- OSG (SiCOH) with one methyl group per Si atom (modeled as Si₂₂C₂₂O₃₃H₆₆), reaction Si-CH3 + NH3 → Si-NH2 + CH4 of one molecule with one Si-CH3 bond, attack on Si bonded to 3 O and 1 C, cleaving one 1.84 Å bond to C that carries 3 H and 1 Si, at 110°, 111° and 113° to that bond, site chosen for low TS energy: PBE0-D3(BJ) on r2SCAN+rVV10 geometries (remark: the glass is a bond-switching model) theoretical E_g (Γ point, unreacted cell without the molecule) 7.66 eV, theoretical reactant-state energy gap of the cell at the Gamma point (molecule alongside) 6.80 eV, theoretical HOMO–LUMO gap of the transition-state cell at Γ 5.38 eV, theoretical HOMO–LUMO gap of the product cell at Γ 7.03 eV
- non-crystalline Hf₂Si₂O₅N₂, reaction Si-N + H2O → Si-OH + H-N of one molecule with one Si-N bond, one typical 1.7 Å Si–N bond, bonded neighbours: 2 O and 2 N for the target Si, 3 Si for the outgoing N, whose back-bonds lie at 122° and 123° to the bond: PBE0-D3(BJ) on r2SCAN+rVV10 geometries (remark: a learned potential made the glass) theoretical E_g (Γ point, unreacted cell without the molecule) 4.85 eV, theoretical reactant-state energy gap of the cell at the Gamma point (molecule alongside) 4.96 eV
- hydrogenated amorphous silicon carbonitride (SiCN:H) with 39% H (modelled as Si36N22C28H54), reaction Si-CH3 + HF → Si-F + CH4 of one molecule with one Si-CH3 bond, at one 1.86 Å bond picked for a low transition state, with the attacked Si bonded to 2 N and 2 C, and the leaving C to 3 H and 1 Si at angles of 110°, 111° and 112° to the bond: PBE0-D3(BJ) on r2SCAN+rVV10 geometries (remark: the glass is a bond-switching model) theoretical E_g (Γ point, unreacted cell without the molecule) 5.39 eV, theoretical reactant-state energy gap of the cell at the Gamma point (molecule alongside) 5.43 eV, theoretical HOMO–LUMO gap of the transition-state cell at Γ 5.41 eV, theoretical HOMO–LUMO gap of the product cell at Γ 5.48 eV
- Si₂₇C₁₈O₄₅H₅₄ model of organosilicate glass (SiCOH) with a methyl-to-silicon ratio of 2:3, reaction Si-CH3 + HBr → Si-Br + CH4 of one molecule with one Si-CH3 bond, one representative site, d(Si–C) = 1.85 Å, attacked Si bound to 3 O + 1 C, leaving C to 3 H + 1 Si, ∠Si–C–X = 108°, 112°, 113°: PBE0-D3(BJ) on r2SCAN+rVV10 geometries (remark: the glass is a bond-switching model; a higher saddle may lie on the way) theoretical HOMO–LUMO gap of the transition-state cell at Γ 5.31 eV